| Compound | Symmetry | Case | Method | Remark | Result |
|---|---|---|---|---|---|
| ZrPtGe<sub>2</sub> | Pmn2<sub>1</sub> | (100) surface plane, thickness t = 8.2 Å | PW91 | - | electronic density of states near the Fermi level (within about 0.2 eV) 0.525 states/eV per atom |
| Ag<sub>2</sub>CuSn | Pmn2<sub>1</sub> | - | WC | - | electronic density of states near the Fermi level (within about 0.2 eV) 0.270 states/eV per atom |
| RuPt | P-6m2 | (11-20) surface plane, thickness t = 9.6 Å | DFT (PBEsol) | - | electronic density of states near the Fermi level (within about 0.2 eV) 1.488 states/eV per atom |
| PdTeSe | P3m1 | (11-20) surface plane, thickness t = 5.9 Å | DFT (PBE) | doubtful | electronic density of states near the Fermi level (within about 0.2 eV) 0.293 states/eV per atom |
| MoMn | Cmmm | (010) surface, 16.9 Å film | WC | doubtful | electronic density of states near the Fermi level (within about 0.2 eV) 1.076 states/eV per atom; spin polarization near the Fermi level 27.03 %; maximum spin magnetic moment on a single atom 2.331 μB |
| CoNiAl<sub>2</sub> | P4/mmm | (110) surface plane, thickness t = 4.0 Å | DFT (PBEsol) | - | electronic density of states near the Fermi level (within about 0.2 eV) 0.806 states/eV per atom |
| SrAg<sub>4</sub>Sb<sub>2</sub> | R-3m | (10-10) surface plane, thickness t = 5.4 Å | DFT (r2SCAN) | doubtful | electronic density of states near the Fermi level (within about 0.2 eV) 0.455 states/eV per atom |
| B2 FeRh | Pm-3m | (110) surface, 8.4 Å film | RPBE | - | electronic density of states near the Fermi level (within about 0.2 eV) 0.751 states/eV per atom; spin polarization near the Fermi level -61.75 %; maximum spin magnetic moment on a single atom 3.242 μB |
| B2 ScAl | Pm-3m | (110) surface plane, thickness t = 16.6 Å | DFT (r2SCAN) | - | electronic density of states near the Fermi level (within about 0.2 eV) 0.492 states/eV per atom |
| L10 PdAu | - | (110) surface plane, thickness t = 8.0 Å | DFT (r2SCAN) | doubtful | electronic density of states near the Fermi level (within about 0.2 eV) 0.852 states/eV per atom |
| bismuth oxytelluride | I4/mmm | - | PBE+D4 | - | electronic density of states near the Fermi level (within about 0.2 eV) 0.056 states/eV per atom |
| CoNiSi4 | R-3m | (11-20) surface, 5.7 Å film | DFT (PBE) | - | electronic density of states near the Fermi level (within about 0.2 eV) 0.599 states/eV per atom |